First-principles data

Task: estimate the HSE06 hybrid DFT result for Ba2CuMoO6 (Cmc21) (temperature: 300) (remark: without scattering by spins).
Answer: lattice thermal conductivity in its best direction at 300 K by the Boltzmann equation in HSE06 1.76 W/(m K), mean lattice thermal conductivity with one isotope of each element at 300 K by the Boltzmann equation in HSE06 1.62 W/(m K), lattice thermal conductivity along a at 300 K by the Boltzmann equation in HSE06 1.76 W/(m K), lattice thermal conductivity along b at 300 K by the Boltzmann equation in HSE06 1.43 W/(m K) and lattice thermal conductivity along c at 300 K by the Boltzmann equation in HSE06 1.66 W/(m K)

Task: estimate the r2SCAN meta-GGA result for Hf7SiO16 (F-43m).
Answer: calculated band gap 4.78 eV

Task: estimate the r2SCAN+rVV10 result for the (0001) surface of Tl2CaTe2 (R-3m).
Answer: surface energy 0.21 J/m²

Task: estimate the HSE06 hybrid DFT result for Li3Ti4NiPt3In3Sn (Cm).
Answer: calculated least direct gap 1.08 eV